- MnMgOS (No. 8): DFT (PBE) formation energy per atom -1.3 eV/atom
- MgGeP2 (Pna21): PET-OMat-S (machine-learned potential) formation energy per atom -0.3 eV/atom
- TiWO5 (No. 25): LAK (remark: doubtful: it includes the strain energy of another functional's geometry) formation energy per atom -2.7 eV/atom
- Ta3VO10 (No. 38): DFT (r2SCAN) formation energy per atom -2.8 eV/atom
- SrCdAsF (No. 129): SevenNet-l3i5 (machine-learned potential) formation energy per atom -1.9 eV/atom
- MoWO6 (P4mm): DFT (PBEsol) formation energy per atom -2.1 eV/atom
- Ag2SiF6 (Fm-3m): PBEsol+D3 formation energy per atom -2.3 eV/atom
- SnGeBiSb3Te8 (Pm): DFT (PBEsol) formation energy per atom 0.0 eV/atom
- Na3LiBrCl3 (Imm2): DFT (PBE) formation energy per atom -1.7 eV/atom
- BaCaYTaO6 (F-43m): DFT (PBEsol) (remark: doubtful: it includes the strain energy of another functional's geometry) formation energy per atom -3.1 eV/atom
- δ′-NbN: optB88-vdW (remark: doubtful: it includes the strain energy of another functional's geometry) formation energy per atom -1.3 eV/atom; vs experiment: NbN (phase not stated): formation enthalpy -236.4 kJ/mol (298.15 K)
- LiAgO (No. 160): DFT (PBE) formation energy per atom -0.8 eV/atom
- Pb2ZrTiO6 (Pmm2): DFT (r2SCAN) formation energy per atom -2.6 eV/atom
- BaLaAlO4 (No. 107): DFT (r2SCAN) formation energy per atom -3.4 eV/atom
- BiScAl2O6 (No. 121): MACE-MPA-0 (machine-learned potential) formation energy per atom -2.7 eV/atom
- Ga3AlIn2N6 (P31m): SevenNet-l3i5 (machine-learned potential) formation energy per atom -0.4 eV/atom